When oxygen interstitial (O_i) in a-In-Ga-Zn-O with In:Ga:Zn = 1:3:2 (charge 0, as a peroxide ion, with O bonded to Ga at 1.87 Å, Zn at 2.13 Å, In at 2.46 Å, and O bonded to In at 2.18 Å, In at 2.26 Å) is calculated with r²SCAN (remark: a learned potential made the glass), the O–O bond distance is 1.503 Å, the highest local vibrational mode frequency of the defect (harmonic, frozen host) is 844 cm-1 and the mean Bader atomic charge QB of the specified O atoms is -0.71 e.